Computed values

ordered SnS0.4Te0.6 [Cm]
functional: HSE06
remark: doubtful
effective mass of electrons: 0.14 m0

AsTeS2 [P1]
functional: r²SCAN+D3(BJ)
effective mass of electrons: 0.36 m0

ordered AlAs0.25P0.75 [P3m1]
functional: r²SCAN+D3(BJ)
effective mass of electrons: 0.33 m0

ordered Sr0.25Ca0.75S [R-3m]
functional: PBEsol
effective mass of electrons: 0.40 m0

ZnHg4SSe4 [Imm2]
functional: HISS
effective mass of electrons: 0.05 m0

Ba2CuO2F [R-3m]
functional: r²SCAN+rVV10
effective mass of electrons: 1.12 m0

HfZr2S3Se3 [P3m1]
functional: LDA
effective mass of electrons: 0.56 m0

Cs6AgAu3I2 [I4mm]
functional: PBEsol
effective mass of electrons: 0.33 m0

CaGa2S2Se2 [Cccm]
functional: HSE12
effective mass of electrons: 0.43 m0

BeMg3SeTe3 [P3m1]
functional: GLLB-SC
effective mass of electrons: 0.23 m0

Pb4SSe2Te [R3m]
functional: r²SCAN+SOC
effective mass of electrons: 0.41 m0

HgMgZn2SeTe3 [Pm]
functional: r²SCAN
effective mass of electrons: 0.12 m0

Pb3Sn2S4Se [R3m]
functional: HLE17
remark: doubtful
effective mass of electrons: 0.21 m0

GaB4As5 [Cm]
functional: r²SCAN
effective mass of electrons: 0.29 m0

Fr2Rb6Te3Se [Fmm2]
functional: MS0
effective mass of electrons: 0.33 m0

Ca2LaTaO6 [R-3]
functional: r²SCAN-L
effective mass of electrons: 0.83 m0